{"compound": "cesium dititanate", "space_group": "R32", "method": "G0W0 with the Bethe-Salpeter equation (from r²SCAN)", "lowest direct exciton energy (G0W0+BSE) [eV]": 4.80}
{"compound": "rubidium tin trichloride", "space_group": "Pnma", "method": "G0W0 with the Wannier-Mott model (from r²SCAN)", "lowest direct exciton energy (G0W0+BSE) [eV]": 2.87}
{"compound": "CdSb2O6", "space_group": "P-31m", "method": "G0W0 with the Bethe-Salpeter equation (from r²SCAN)", "lowest direct exciton energy (G0W0+BSE) [eV]": 4.13, "calculated excitonic binding energy entering the optical bandgap [eV]": 0.27}
{"compound": "CdInCl3", "space_group": "Pnma", "method": "G0W0 with the Bethe-Salpeter equation (from r²SCAN)", "lowest direct exciton energy (G0W0+BSE) [eV]": 3.84, "calculated excitonic binding energy entering the optical bandgap [eV]": 0.36}
{"compound": "YScCl6", "space_group": "R3", "method": "G0W0 with the Bethe-Salpeter equation (from r²SCAN)", "lowest direct exciton energy (G0W0+BSE) [eV]": 5.62, "calculated excitonic binding energy entering the optical bandgap [eV]": 1.73}
{"compound": "NaBaAlH6", "space_group": "F-43m", "method": "G0W0 with the Bethe-Salpeter equation (from r²SCAN)", "lowest direct exciton energy (G0W0+BSE) [eV]": 5.19, "calculated excitonic binding energy entering the optical bandgap [eV]": 0.53}
{"compound": "Lu2InN3", "space_group": "P-3m1", "method": "G0W0 with the Wannier-Mott model (from r²SCAN)", "lowest direct exciton energy (G0W0+BSE) [eV]": 3.05}
{"compound": "LiZn2AlS4", "space_group": "I-42m", "method": "G0W0 with the Wannier-Mott model (from r²SCAN)", "lowest direct exciton energy (G0W0+BSE) [eV]": 4.64}